Calculated properties

α-In2Se3-type AlInSSe2 monolayer, atomic planes Se/Al/S/In/Se from bottom to top (the polar form is the one with its fourfold metal below, uniform polarization reversal at fixed lattice, at the transition state) was studied in r²SCAN+rVV10 (remark: not checked against measurements), where its shortest Al-Se bond distance (Al coordination number 6) equals 2.45 angstrom, its longest Al-Se distance for 6-coordinate Al equals 2.56 angstrom, its shortest Al-S bond distance (Al coordination number 6) equals 2.49 angstrom, its longest Al-S distance for 6-coordinate Al equals 3.01 angstrom, its In-S distance for In with 4 neighbors equals 2.42 angstrom and its shortest In-Se bond distance (In coordination number 4) equals 2.58 angstrom.